Computed values

At the SevenNet-0+D3(BJ) (machine-learned potential) level, the copper indium aluminum oxide Cu₂InAlO₄ in Imm2, #44 (biaxially strained by +1% in the (100) plane, cell otherwise fixed) shows an energy relative to the unstrained cell of 3.118 meV/atom and a mean in-plane stress, positive in tension of 4.078 GPa.
At the PBE+D3(BJ) level, SiGeN₂F₂ in Cmmm, #65 (under 3 GPa pressure) shows a volume of 9.9 Å³ per atom.
At the DFT-PBE level, HfZrGe₂O₈ in I-4, #82 shows a lattice constant a of 4.901 Å, a lattice constant c of 10.64 Å, a density of 7.054 g/cm³, a mean distance to the nearest neighbour of 1.853 Å, a shortest distance from Zr to its first shell of neighbours of 2.150 Å and a longest distance from Zr to its first shell of neighbours of 2.293 Å.
According to DFT-PBE, the cadmium cobalt oxide CdCoO₃ in P4/mmm, #123 (P4/mmm starting geometry) has a density of states within about 0.4 eV of the Fermi level of 0.564 states/eV per atom, a spin polarisation near the Fermi level of -66.10 % and a largest spin moment on one atom of 1.692 μB.